Calculated properties

Within transition-state theory on r2SCAN+rVV10 (no better than guessing on published processes), the initial uptake of HfI4 after the inhibitor bis(dimethylamino)dimethylsilane (100 Pa; a layer with a one-molecule gap in each cell wherever it stays) on bare W(110) versus amorphous SiO2 with 4.1 OH per nm² (precursor at 10 Pa) (remark: this method missed its lab check on sticking probabilities; first steps on ideal surfaces, not a film's selectivity; one patch of a glass that a learned potential made; the reference surface relaxed to a lower form; the slab has a lower form; this approach missed its lab check on selectivity; uptake on SiO2 may be too high; uptake on W(110) may be too high) is found to have a log10 of the uptake selectivity for W(110) over SiO2 (ratio of rates) at 150 °C of 2.1, a log10 of the uptake selectivity for W(110) over SiO2 (ratio of rates) at 250 °C of 2.8 and a log10 of the uptake selectivity for W(110) over SiO2 (ratio of rates) at 350 °C of 3.1.